Computed values

At the HSE06 ΔSCF on r²SCAN+rVV10 geometries level, a C atom (in C12H10Co2O6; bonded to 3 C and Co) of reacted dicobalt hexacarbonyl tert-butylacetylene (rearranged) on bare monoclinic HfO2(-111) (coverage 0.76 per nm²) (remark: its lab check passed, but had no case like this; other products may be lower; less sure, as electrons probably drifted into a level that the hole pulls down) shows a C 1s core-level binding energy (CLBE, from the surface's pre-adsorption vacuum level, aligned to one measured peak) of 290.45 eV.
According to PBEsol ΔSCF on r²SCAN+rVV10 geometries, a C atom (in C2H6Ga; bonded to 3 H and Ga; one of 2 alike) of the adsorbed product of the step O-H* + GaMe3 → O-GaMe2* + CH4 on Ge(100)-(2×1):H,OH with one of each on every dimer and all OH along the same edge of the row (areal coverage of 0.78 per square nanometer) (remark: its lab check passed, but had no case like this; the product may have lower forms) has a C 1s core-level binding energy (CLBE, from the surface's pre-adsorption vacuum level, aligned to one measured peak) of 288.41 eV.
According to r²SCAN ΔSCF on r²SCAN+rVV10 geometries, a C atom (in C2H5; bonded to 3 H and C; one of 2 alike) of reacted GaEt3 (split into C2H5Ga (on Ir) and 2 × C2H5 (on Ir)) on pristine iridium (111) substrate (areal coverage of 0.98 per square nanometer) (remark: its lab check passed, but had no case like this; other products may be lower) has a C 1s BE (vs. EF, one-point calibration to experiment) of 283.66 eV.
At the r²SCAN ΔSCF on r²SCAN+rVV10 geometries level, a C atom (in C2H5; bonded to 3 H and C) of reacted GaEt3 (split into C4H10Ga (on Al and N) and C2H5 (on Al)) on bare AlN(10-10) (coverage 1.08 per nm²) (remark: its lab check passed, but had no case like this; other products may be lower) shows a C 1s core-level binding energy (CLBE, from the surface's pre-adsorption vacuum level, aligned to one measured peak) of 289.32 eV.
According to PBEsol ΔSCF on r²SCAN+rVV10 geometries, a C atom (in C2H3O; bonded to 3 H and C) of reacted acetic acid (split into C2H3O (on O and Pt) and OH (on Pt)) on (111) surface of platinum with 25% of its fcc hollows occupied by oxygen in a 2×2 superstructure (areal coverage of 0.94 per square nanometer) (remark: other products may be lower) has a C 1s BE (vs. EF, one-point calibration to experiment) of 284.37 eV.
At the PBEsol ΔSCF on r²SCAN+rVV10 geometries level, a surface C atom (bonded to 3 H, and to Br of the adsorbate; 0.4 Å above the adsorbate-free surface's top heavy atom) beside reacted HBr (split into CH3Br (with CH3 from the slab, with no bond to the surface) and H (on O)) on SiO2(101) (α-cristobalite, 4.9 OCH3 nm⁻²) (areal coverage of 0.61 per square nanometer) (remark: its lab check passed, but had no case like this; other products may be lower) shows a C 1s core-level binding energy (CLBE, from the surface's pre-adsorption vacuum level, aligned to one measured peak) of 290.81 eV.
At the HSE06 ΔSCF on r²SCAN+rVV10 geometries level, a C atom (in C6H19AlN3; bonded to 3 H and N; C-N 1.48 Å; one of 2 alike) of reacted Al(NMe2)3 (turned into C6H19AlN3 (with H from the slab, on O)) on Si(100)-(2×1):H,OH with one of each on every dimer and all OH along the same edge of the row (areal coverage of 0.85 per square nanometer) (remark: its lab check passed, but had no case like this; the surface is metastable, as it has a lower form; other products may be lower) shows a C 1s core-level binding energy (CLBE, from the surface's pre-adsorption vacuum level, aligned to one measured peak) of 291.20 eV.
According to r²SCAN ΔSCF on r²SCAN+rVV10 geometries, a C atom (bonded to 2 H, C and Zn) of intact adsorbed ZnEt2 on clean m-ZrO2(-111) (areal coverage of 0.75 per square nanometer) (remark: its lab check passed, but had no case like this) has a C 1s core-level binding energy (CLBE, from the surface's pre-adsorption vacuum level, aligned to one measured peak) of 288.70 eV.
At the r²SCAN ΔSCF on r²SCAN+rVV10 geometries level, a C atom (in C4H10O2P; bonded to 2 H, C and P) of reacted BuPO3H2 (split into C4H10O2P (on W) and OH (on W)) on pristine tungsten (110) substrate (areal coverage of 0.67 per square nanometer) (remark: its lab check passed, but had no case like this; other products may be lower) shows a C 1s BE (vs. EF, one-point calibration to experiment) of 284.80 eV.
At the RPBE ΔSCF on r²SCAN+rVV10 geometries level, a C atom (bonded to 3 H and C) of intact adsorbed RuCpEt(CO)2 on pristine copper (111) substrate (areal coverage of 1.14 per square nanometer) (remark: its lab check passed, but had no case like this) shows a C 1s BE (vs. EF, one-point calibration to experiment) of 284.36 eV.
According to PBEsol ΔSCF on r²SCAN+rVV10 geometries, a C atom (in a molecule with no bond to the surface; bonded to 2 H and 2 C; one of 2 alike) of intact adsorbed (benzene)(1,3-cyclohexadiene)ruthenium on amorphous Al2O3 with 7.2 OH per nm² (coverage 0.90 per nm²) (remark: its lab check passed, but had no case like this; one small patch, and a learned potential made the glass; the surface is metastable, as it has a lower form) has a C 1s core-level binding energy (CLBE, from the surface's pre-adsorption vacuum level, aligned to one measured peak) of 289.33 eV.
According to r²SCAN ΔSCF on r²SCAN+rVV10 geometries, a C atom (in CH3Ga; bonded to 3 H and Ga) of reacted GaMe3 (split into CH3Ga (on N) and 2 × CH3 (on Si)) on clean β-Si3N4(10-10) surface (areal coverage of 0.76 per square nanometer) (remark: its lab check passed, but had no case like this; other products may be lower) has a C 1s core-level binding energy (CLBE, from the surface's pre-adsorption vacuum level, aligned to one measured peak) of 290.58 eV.